RPBE ΔSCF on r²SCAN+rVV10 geometries predicts that a surface Cu atom (bonded to 9 Cu, and to N of the adsorbate; 0.1 Å above the adsorbate-free surface's top heavy atom; one of 2 alike) beside intact adsorbed benzotriazole on bare (111)-oriented copper surface (adsorbate coverage of 1.14 per nm²) (remark: its lab check passed, but had no case like this) has an E_B(Cu 2p3/2) (E_F = 0, calibrated to one experimental line) of 932.65 eV and a Cu 2p3/2 BE shift from the substrate signal of -0.16 eV.